When orthorhombic AlSc<sub>3</sub>B<sub>4</sub> (Pmmm) is calculated with r2SCAN, the lightness (L*) is 71, the CIELAB a* (+ red, − green) is -3, the yellowness (b*) is 0.00 and the CIELAB chroma C* is 3.
When orthorhombic Ga<sub>2</sub>In<sub>2</sub>IrSr (Pmma) is calculated with r2SCAN, the mean atomic volume is 21.7 A^3/atom.